DFT results

B2GP-PLYP-D3(BJ)//ωB97X-D3(BJ) gives gaseous AuI (name: gold monoiodide) (remark: not checked against measurements; probably a little low, as the bonds to iodine come out too short) an E(neutral) − E(anion) with both at the neutral equilibrium geometry of 1.92 eV and a first VDE of the corresponding monoanion of 2.17 eV.
ωB97M-V//ωB97X-D3(BJ) predicts that gaseous IrI (name: iridium monoiodide) (remark: not checked against measurements; includes a large, rough spin-orbit shift; probably a little low, as the bonds to iodine come out too short) has an E(neutral) − E(anion) with both at the neutral equilibrium geometry of 1.70 eV.
ωB97M-V//ωB97X-D3(BJ) predicts that gaseous NiBr(NH2) (name: amidobromonickel) (remark: not checked against measurements) has an E(neutral) − E(anion) with both at the neutral equilibrium geometry of 2.04 eV, an adiabatic electron affinity (EA_a) of 2.10 eV and a first VDE of the corresponding monoanion of 2.13 eV.
ωB97M-V//ωB97X-D3(BJ) gives gaseous CClI (name: chloroiodomethylene) (remark: not checked against measurements) an E(neutral) − E(anion) with both at the neutral equilibrium geometry of 1.57 eV, an adiabatic electron affinity (EA_a) of 1.92 eV and a first VDE of the corresponding monoanion of 2.21 eV.
ωB97M-V//ωB97X-D3(BJ) predicts that gaseous SbCl2I (name: dichloroiodoantimony) (remark: not checked against measurements; probably a little low, as the bonds to iodine come out too short) has an E(neutral) − E(anion) with both at the neutral equilibrium geometry of 0.66 eV and a first VDE of the corresponding monoanion of 3.77 eV.
PBE0-D3(BJ)//ωB97X-D3(BJ) predicts that gaseous Ni(CO)2(py) (name: dicarbonyl(pyridine)nickel) (remark: not checked against measurements) has an E(neutral) − E(anion) with both at the neutral equilibrium geometry of 0.48 eV, an adiabatic electron affinity (EA_a) of 0.75 eV and a first VDE of the corresponding monoanion of 0.85 eV.
ωB97M-V//ωB97X-D3(BJ) predicts that gaseous AsOI (name: iodooxoarsenic) (remark: not checked against measurements; probably a little low, as the bonds to iodine come out too short) has an E(neutral) − E(anion) with both at the neutral equilibrium geometry of 1.70 eV and a first VDE of the corresponding monoanion of 2.16 eV.
B2GP-PLYP-D3(BJ)//ωB97X-D3(BJ) gives gaseous SnHI2 (name: hydridodiiodotin) (remark: not checked against measurements; probably a little low, as the bonds to iodine come out too short) an E(neutral) − E(anion) with both at the neutral equilibrium geometry of 2.53 eV and a first VDE of the corresponding monoanion of 3.58 eV.
B2GP-PLYP-D3(BJ)//ωB97X-D3(BJ) gives gaseous IrO2(OH) (name: hydroxodioxoiridium) (remark: not checked against measurements) an E(neutral) − E(anion) with both at the neutral equilibrium geometry of 1.42 eV, an adiabatic electron affinity (EA_a) of 1.97 eV and a first VDE of the corresponding monoanion of 2.95 eV.
r2SCAN-D4//ωB97X-D3(BJ) predicts that gaseous MoCl2I (name: dichloroiodomolybdenum) (remark: not checked against measurements; probably a little low, as the bonds to iodine come out too short) has an E(neutral) − E(anion) with both at the neutral equilibrium geometry of 1.88 eV and a first VDE of the corresponding monoanion of 2.94 eV.
r2SCAN-D4//ωB97X-D3(BJ) predicts that gaseous Ni(CO)2(CNMe) (name: dicarbonyl(methyl isocyanide)nickel) (remark: not checked against measurements) has an E(neutral) − E(anion) with both at the neutral equilibrium geometry of 0.49 eV, an adiabatic electron affinity (EA_a) of 0.97 eV and a first VDE of the corresponding monoanion of 1.41 eV.
B2GP-PLYP-D3(BJ)//ωB97X-D3(BJ) predicts that gaseous PtO2 (name: platinum dioxide) (remark: not checked against measurements) has an E(neutral) − E(anion) with both at the neutral equilibrium geometry of 2.05 eV and an adiabatic electron affinity (EA_a) of 2.41 eV.
r2SCAN-D4//ωB97X-D3(BJ) predicts that gaseous SnBrI2 (name: bromodiiodotin) (remark: not checked against measurements; probably a little low, as the bonds to iodine come out too short) has an E(neutral) − E(anion) with both at the neutral equilibrium geometry of 3.06 eV and a first VDE of the corresponding monoanion of 3.95 eV.
ωB97M-V//ωB97X-D3(BJ) gives gaseous NiBr2 (name: nickel dibromide) (remark: not checked against measurements; not a one-electron transition, so may not be a spectrum's first strong band) an E(neutral) − E(anion) with both at the neutral equilibrium geometry of 3.08 eV and a first VDE of the corresponding monoanion of 3.25 eV.
r2SCAN-D4//ωB97X-D3(BJ) predicts that gaseous HfI2 (name: hafnium diiodide) (remark: not checked against measurements; probably a little low, as the bonds to iodine come out too short) has an E(neutral) − E(anion) with both at the neutral equilibrium geometry of 1.28 eV and a first VDE of the corresponding monoanion of 1.36 eV.
PBE0-D3(BJ)//ωB97X-D3(BJ) predicts that gaseous RuI2(CO) (name: carbonyldiiodoruthenium) (remark: not checked against measurements; probably a little low, as the bonds to iodine come out too short) has an E(neutral) − E(anion) with both at the neutral equilibrium geometry of 3.02 eV and a first VDE of the corresponding monoanion of 3.20 eV.